Computed values

Task: estimate the optB88-vdW//rev-vdW-DF2 result for Rh(CH₂CHCH)(CO)₂* dissociation into Rh(CO)₂* and CH₂CHCH* on the Al/Rh-terminated RhAl(110) surface (remark: this method puts whole depositions too far uphill).
Answer: reaction energy E_rxn, non-interacting separate adsorbates 0.20 eV

Task: estimate the ωB97M-V/SMD//B3LYP-D4 result for the aqueous cleavage of the Si-N bond of SiF3-NHSiH3 (a cluster model of silicon nitride) by acid hydrolysis with H3O⁺ (3 further explicit waters, etchant at 1 mol/L, associative path) (remark: this method missed its lab check; probably too high, as the hydronium must stay beside the bond; ωB97M-V's Si-N barriers are far below those from measured etch rates).
Answer: Δ‡G at 25 °C (greatest increase from the reactants or any preceding local minimum) 52.9 kJ/mol, log10 of the per-bond transition state theory rate in s⁻¹ at 25 °C in 1 M etchant 3.5 and log_10 of the per-bond second-order Eyring rate constant (M⁻¹ s⁻¹) at 25 °C in the dilute limit 3.5

Q: What does DFT-PBEsol give for amorphous SiO₂ sandwiched between TiN(001) electrodes, with extra oxygen at an areal density of 1.7 atoms/nm² (interface-2) (remark: one small model of the interface; the same calculation in HSE06 failed its lab check)?
A: The conduction band offset between the metal Fermi level and the oxide, E_CBM − E_F is 2.30 eV.

Task: estimate the a collision-limit estimate on ωB97M(2)//PBE0-D3(BJ) result for the gas-phase reaction Si(OMe)3(OEt) → Si(OMe)3 + OEt (remark: not checked against measurements).
Answer: log10 of an upper bound on the high-pressure rate constant in s⁻¹ at 200 °C -37.2, log10 of an upper bound on the high-pressure rate constant in s⁻¹ at 300 °C -27.2 and log10 of an upper bound on the high-pressure rate constant in s⁻¹ at 400 °C -20.1

Task: estimate the r²SCAN+rVV10 on rev-vdW-DF2 geometries result for an ordered monolayer of the phosphonic acid C11H25O4P (R-PO(OH)2 → RPO3H* + H*, R = 11-hydroxyundecyl, H* on a surface anion) on pristine (001) facet of monoclinic-phase HfO₂ (3.79 molecules/nm², 1 per cell) (remark: not checked against measurements; includes a rearrangement of the surface).
Answer: per-molecule reaction energy ΔE_r (from the uncoated surface and gaseous reactant, ΔE_r < 0 favorable) -4.79 eV

Task: estimate the PBE0-D3(BJ)//ωB97X-D3(BJ) result for gaseous RhOBr⁺ (quartet, cation of: bromooxorhodium) (remark: the doublet is spin-contaminated, so the true gap may differ much; a ground state's spin is unsure).
Answer: electronic energy of the doublet relative to the quartet 0.11 eV

Q: What does scalar-relativistic r²SCAN give for an isolated neutral Mg–Tl atom pair (lowest state found, V(r)/(Z_1Z_2e²/4πε_0r)) (remark: not checked against measurements; lacks spin-orbit coupling, which matters here)?
A: The V(r)/[Z₁Z₂e²/(4πε₀r)] at a separation of 2.6 Å is -5.64e-05 and the V(r)/[Z₁Z₂e²/(4πε₀r)] at a separation of 2.8 Å is -9.38e-05.

Q: What does DFT-r2SCAN give for As substituting for Si at the coincidence interface of C54 TiSi2(001) with Ta-terminated WC-type TaN(0001) (1 solute per 1.38 nm², 7:19 surface-cell coincidence, twist 4.2°, TaN strain -1.2% and -1.8%, axes set so that a < b < c) (remark: not checked against measurements; an idealized interface, with no sites tried inside the TaN; the host has moments that may be an artifact; the conductor would break within itself first)?
A: The energy of segregation to the TaN free surface created by fracture, from a substitutional site in bulk TiSi₂ (negative if exothermic) is -1.98 eV.

Q: What does transition-state theory on optB88-vdW//r²SCAN+rVV10 give for the reaction MoO2Cl2 → MoO2Cl* + Cl* at a full inhibitor layer of acetylacetone (enol) (bound by Hacac → C5H7O2* + ½ H2; 3.3 per nm²) on bare Mo(110) surface (surface cell area 1.54 nm², p = 10 Pa) (remark: not checked against measurements; an unconfirmed saddle; the adsorbed precursor is ionized, so this holds only at about one per cell; the product can fall back, so it assumes a further step that takes 1 s; with estimated vibrations)?
A: The log10 of the site-normalised net rate (s⁻¹) at 250 °C, parallel reactions not considered is -19.2, the log10 of the site-normalised net rate (s⁻¹) at 400 °C, parallel reactions not considered is -18.1 and the log10 of the site-normalised net rate (s⁻¹) at 550 °C, parallel reactions not considered is -17.4.

Q: What does optB88-vdW//rev-vdW-DF2 give for cleavage of hydrogen from surface-bound CH₃C(CH₃)N, with CH₃C(CH₂)N and H both staying adsorbed, on NiSi₂(111) terminated by silicon (remark: the same calculation in rev-vdW-DF2 missed its lab check)?
A: The energy barrier for the surface reaction from the adsorbed initial state is 1.14 eV.

Task: estimate the optB88-vdW//rev-vdW-DF2 result for SiO* → O* + Si* on Al/Ir-terminated IrAl(110) (remark: the same calculation in rev-vdW-DF2 missed its lab check; a pose that displaces a surface atom is lower; only an estimate, as no saddle converged).
Answer: energy barrier for the surface reaction from the adsorbed initial state 0.38 eV

Task: estimate the r²SCAN (VASP) result for Sn on Ga's site at the intrinsic stacking fault on (111) in GaAs (space group F-43m) (charge +1, relative to its site in the bulk on the polar fault's lower-energy side) (remark: not checked against measurements; uncertain by about 0.005 eV from the potential step across the fault).
Answer: segregation energy in a hexagonally stacked layer 0.4 Å from the fault centre towards the cation face -0.037 eV, site energy E_site in hexagonal (ABA) stacking at a distance of 2.9 Å from the central plane of the fault in the anion-face direction -0.022 eV, segregation energy in a cubic-stacked layer 3.7 Å from the fault centre towards the cation face -0.013 eV and segregation energy in a cubic-stacked layer 10.2 Å from the fault centre towards the cation face 0.000 eV